DFT results

compound & symmetry & system & lab value & theory & theoretical energy band gap [eV] \\
\hline
Ru2Co3Ni & P3m1, trigonal & - & - & HSE06 hybrid DFT & 0.00 \\
LiLaAg2P2 & - & (10-10) slab, around 15 Å in thickness, indices relative to the ordered structure's axes, outermost Ag exchanged for In & - & HSE06 hybrid DFT & 0.00 \\
Mg2GeO4 & Pnma & - & Mg2GeO4 (spinel, Fd-3m): optical gap 5.1 eV (film, spectroscopic ellipsometry) & HSE06 hybrid DFT & 5.46 \\
LiAg3Cl4(100) slab & I-42m, tetragonal & film 5.8 angstroms in thickness & - & GGA-PBEsol & 2.54 \\